Simulation summary

CsK3Bi2O5 (Cm) by DFT (r2SCAN) => cell volume per atom 23.3 Å³ per atom